First-principles data

tetragonal BaFe<sub>2</sub>S<sub>4</sub> (I4/m) (ε_[001] = -0.5%, uniaxial) was studied in LAK (remark: doubtful: the average over energy may be far from the value at the Fermi level itself, and can even change the other way), where its electronic DOS in a window of about ±0.2 eV centered on the Fermi energy equals 0.691 states/eV per atom. hexagonal InGaSSe (P-6m2) (ε_[0001] = -2%, uniaxial) was studied in PBE+D3(BJ), where its cell volume per atom equals 25 Å³/atom. Fe9PtNi2 (P4/mmm) (at 5 GPa) was studied in DFT (PBE), where its total magnetic moment per atom equals 2.1 μ_B/atom. Within PET-OMat-S (machine-learned potential), TaNbC2 (P-6) (remark: without LO-TO splitting) is found to have a top zone-centre optical mode of 759 cm⁻¹. Within WC, tetragonal RuNiCuAl (P4mm) is found to have a cell volume per atom of 12 Å³/atom. Within DFT (PBE), orthorhombic TaOSe (Cmmm) is found to have a formation energy of -1.5 eV atom⁻¹. Within DFT (PBEsol), KNaVF6 (F-43m) (+1% biaxial strain in the (001) plane) is found to have a cell volume per atom of 16 Å³/atom. Within DFT (PBEsol), RuAl2 (Fddd) (+1% uniaxial strain along [100]) is found to have a cell volume per atom of 14 Å³/atom. Within DFT (LDA), Zr6TiN7 (R-3m) (+1.5% biaxial strain in the (0001) plane, other dimensions held) is found to have a mean NN distance of 2.258 angstrom, a shortest N–X distance (X in the first shell) of 2.192 angstrom and a maximum first-shell bond length around nitrogen of 2.285 angstrom. monoclinic ordered Si<sub>0.5</sub>Ge<sub>0.5</sub> (P2/c) was studied in DFT (PBE), where its shortest Si–X distance (X in the first shell) equals 2.476 angstrom and its maximum first-shell bond length around silicon equals 2.773 angstrom. RuRhAg2 (P4/mmm) was studied in PW91 (remark: doubtful: it includes the strain energy of another functional's geometry), where its formation energy equals 0.7 eV atom⁻¹. hexagonal NbPb<sub>2</sub> (P6<sub>2</sub>22) was studied in DFT (r2SCAN), where its bulk elastic modulus equals 94 GPa.